| crystal | case | theory | remark | result |
|---|---|---|---|---|
| CO2 adsorbed on W(110), with half a layer of O in threefold hollows (2×1) | coverage 0.88 per nm², intact | r²SCAN+rVV10 | a lower site may have been missed | net charge of the adsorbed species by Bader partitioning -1.06 e; work function change upon adsorption 0.66 eV |
| amorphous In-Ga-Zn oxide (In:Ga:Zn = 2:2:1) | Ga atom (bonded to 5 O at 1.89 to 2.00 Å), defect-free, quenched sample 4 | r²SCAN | such values missed their lab check; a learned potential made the glass | C_Q(⁷¹Ga) 21.8 MHz; asymmetry parameter of the nuclear quadrupole interaction 0.42 |
| gas-phase WF5(NCO) fragmentation yielding WF5 and NCO | - | ωB97M-V//ωB97X-D3(BJ) | not checked against measurements | bond cleavage energy at 0 K 3.55 eV |
| an antiparallel bilayer of GaSe-type AlTe on InSe in AbbA CbbC stacking | sites lettered from the bottom, anions in capitals, strained to a common lattice | optB86b-vdW | not checked against measurements; sensitive to the choice of valence shells | energy relative to AbbA BaaB stacking -5.36 meV per unit cell; perpendicular distance between facing atomic planes of neighbouring layers 3.182 angstrom |
| fcc Ag Σ3 (77-5)/(-1 -1 11) [1-10] asymmetric tilt grain boundary | - | r²SCAN | not checked against measurements; may depend on the cell's size | work of separation from the relaxed surface energies of the pristine crystal 1.66 J m⁻² |
| SiBr2Cl adsorbed on Si-terminated TaSi2(10-12) | - | rev-vdW-DF2 | some starts fell apart, so it may be short-lived | net charge of the adsorbed species by Bader analysis -0.53 e; work function change upon adsorption at one adsorbate per 1.53 nm² 0.21 eV; maximum harmonic vibrational wavenumber of the adsorbate 477 cm^-1 |
| Si52N56H16 model of Si-rich a-SiN:H with 13% hydrogen content | reaction Si-N + HF → Si-F + H-N of one molecule with one Si-N bond, one bond picked for low E_TS, r = 1.78 Å, attacked Si coordination: 3 N + 1 Si, leaving N coordination: 3 Si at 103°/113° to the bond | r²SCAN+rVV10 | barely checked against measurements; the glass is a bond-switching model; probably about 0.2 eV too low, to judge by coupled cluster on molecules; the attacked bond doesn't fully break | ΔE‡ (relative to the separated gas molecule and glass) -0.28 eV; energy barrier relative to the most stable pre-reaction complex at the bond 0.28 eV |
| [VO2F(OH)]⁻ dissolved in water | tetrahedral coordination, spin singlet | ωB97M-V/SMD//B3LYP-D4 with no outer waters | - | intrinsic atomic orbital (IAO) charge of the V atom 1.47 e; F ligand charge (IAO) -0.59 e; IAO atomic charge averaged over the oxo O atoms -0.72 e; partial charge on the hydroxide ligand from intrinsic atomic orbital analysis -0.44 e; IAO charge on the most positive H 0.410 e |
| gaseous SiI(NMe2) | name: (dimethylamido)iodosilicon | PBE0-D3(BJ)//ωB97X-D3(BJ) | not checked against measurements | IP_vert 8.43 eV; adiabatic IE 8.09 eV; vertical electron affinity (VEA) 0.24 eV; adiabatic electron affinity 0.77 eV; vertical photodetachment energy of the anion 1.55 eV |
| HF adsorbed on fluorinated hexagonal La2O3(0001), with 15.0 F per nm² | coverage 0.83 per nm², intact | rev-vdW-DF2//r²SCAN+rVV10 | not checked against measurements; one of several forms of this termination; the surface is metastable, as it has a lower form | adsorption energy, negative when adsorption is favourable -0.55 eV |
| the aqueous equilibrium [TeO(OH)5]⁻ + C6H6O2 ⇌ [TeO(C6H4O2)(OH)3]⁻ + 2 H2O | ligand, in any protonation state: catecholate | ωB97M-V/SMD//B3LYP-D4 with 12 explicit outer waters plus a DLPNO-CCSD(T) correction found without them | not checked against measurements, and ωB97M-V/SMD's mean absolute error on binding constants is 1.8 log units | common logarithm of the reaction equilibrium constant at 25 °C 5.1 |
| AlAs(110) surface without adsorbates | reaction In (adatom) + Al (top layer) → In (top layer) + Al (adatom) (incorporation of an adatom), 1.36 nm² slab cell | rev-vdW-DF2//r²SCAN+rVV10 | not checked against measurements | incorporation energy, with negative values meaning that incorporation is favored 1.04 eV |